At the HSE06 ΔSCF on r2SCAN geometries level, an O atom (neighbours Ga at 1.96 Å (which has 5 O), Ga at 1.98 Å (5 O), In at 2.23 Å (5 O), In at 2.29 Å (5 O); 3.21 Å from the defect) at interstitial H (charge -1; as H on metal; nearest metals Ga at 1.8 Å, In at 2.1 Å, In at 2.4 Å, In at 3.3 Å and Ga at 3.5 Å) in amorphous In-Ga oxide (In:Ga = 1:2) (remark: not checked against measurements; a learned potential made the glass; usually not the lowest form at this charge; includes a lasting rearrangement of the glass; without the cell's charged background, about 0.2 eV higher per unit of positive charge) shows a ΔBE(O 1s) relative to the O mean in the defect-free film of -0.70 eV.

According to PBEsol, adsorbed C* on the (110) facet of ruthenium aluminide (space group Pm-3m) (unreconstructed, with the step along [1-11], on the vicinal (5 4 -1) surface with terraces 10.9 Å wide, one C per 10.3 Å of step, with C at the step, bonded to 1 Ru of the step's edge, 1 Ru of the terrace, 1 Ru of the step's foot and 1 Al of the step's foot) (remark: not checked against measurements) has an E − E(most stable terrace site) of -0.63 eV.

At the r2SCAN level, cubic ZnS (F-43m) with Al at 3.12% of the Zn positions and a dopant density of 8.0 × 10²⁰ /cm³ (periodic array of neutral dopants, at the undoped r2SCAN lattice) (remark: not checked against measurements; rough, as the carriers share unlike valleys) shows an average relative lattice constant change expected on relaxing the supercell of 0.267 %, a relative change in lattice parameter per unit dopant concentration of 3.35 Å³ and a calculated band gap change due to dopant-induced lattice strain alone of -0.037 eV.

At the HSE06 level, the Sc(Hf)–Vac(O) pair in baddeleyite-type hafnia (charge +2, spin 1/2, on the O site with 3 Hf at a mean 2.08 Å, about C1 symmetry, nucleus: Hf with 7 O at 2.04 to 2.26 Å, 4.61 Å from the atom with the most spin) shows a net spin within the atom's Voronoi cell of 0.002 electrons, a net p-electron spin within the atom's projector augmented-wave sphere of 0.001 electrons and a d-orbital spin population in the atom's PAW sphere of 0.001 electrons.